Computed values

FrLiPbS2 (#12) | r2SCAN+rVV10 | electron effective mass at 23° from [10−1]: 0.38 m₀ | electron effective mass along [101]: 0.57 m₀ | electron effective mass along [010]: 0.58 m₀
CaMnOS (#186) | HSE06 | calculated smallest direct band-gap energy Eg,dir: 3.72 eV
SrCuOSe (#186) | r2SCAN | ratio of absorption cross-section to particle volume for a small sphere suspended in water at wavelengths of 400 to 700 nm: 13 μm²/μm³ | ratio of absorption cross-section to particle volume for a small sphere suspended in water at wavelengths of 700 to 1350 nm: 21 μm²/μm³
CuFeCrO4 (#91) | r2SCAN+U | energy above the hull (EAH): 59 meV/atom | density: 5.38 g/cc
Sr2N2Br (#15) | r2SCAN | magnetic moment per atom: 0.00 μB/atom
Pb2SeS (#166) | r2SCAN+rVV10 | volume: 27.6 Å^3/atom
RaSrN4 (#5) | r2SCAN | magnetic moment per atom: 0.00 μB/atom
Ti5NiSn2 (Pm) | r2SCAN | volume: 17.2 Å^3/atom
YAuZn (#189) | r2SCAN | interband imaginary permittivity ε″ at 0.5 eV: 71 | interband imaginary permittivity ε″ at 0.75 eV: 45 | interband imaginary permittivity ε″ at 1 eV: 34 | interband imaginary permittivity ε″ at 1.25 eV: 21 | interband imaginary permittivity ε″ at 1.5 eV: 16 | interband imaginary permittivity ε″ at 2 eV: 18
Ni2Se3 (R-3c) | r2SCAN | magnetic moment per atom: 0.00 μB/atom
Sr2Cr3O8 (#2) | r2SCAN+U | volume: 12.7 Å^3/atom
La2YIr2 (P4/mbm) | r2SCAN | N(EF) with SOC: 0.66 per eV per atom | cohesive energy with SOC: 5.57 eV/atom
Pd2RhO4 (C2/m) | r2SCAN | magnetization: 0.15 T | spin polarisation at the Fermi level: -40 %
Bi3HfNbO9 (P21) | r2SCAN | calculated direct-gap volume deformation potential aV: -1.84 eV | bulk modulus (K): 70.0 GPa
NH4FePO4·H2O (#7) | r2SCAN+U+rVV10 | bulk modulus B0: 55 GPa
NbNiTeSe (Pmna) | r2SCAN+rVV10 | average volume of nickel atoms by Bader partitioning: 12.1 Å3 | average volume of niobium atoms by Bader partitioning: 14.2 Å3 | average volume of tellurium atoms by Bader partitioning: 30.7 Å3 | average volume of selenium atoms by Bader partitioning: 27.1 Å3